## low-density amorphous InGaZnO4 (4.75 g/cm³), O vacancy holding one H (charge 0; as H on metal; the missing O was bonded to 1 Ga and 2 Zn; nearest metals Ga at 1.7 Å, Zn at 2.8 Å, Zn at 2.8 Å, In at 3.0 Å and In at 3.6 Å)
r2SCAN results
remark: not checked against measurements; a learned potential made the glass; this form is never the stable one in HSE06
standard deviation σ of the entire In, Ga and H hyperfine pattern in ESR: 705.5 mT
residual In, Ga and H hyperfine-induced ESR width without the dominant nucleus (SD of the full spectrum about its centre): 4.6 mT
normalized participation ratio of the spin density (~170-atom cell): 0.018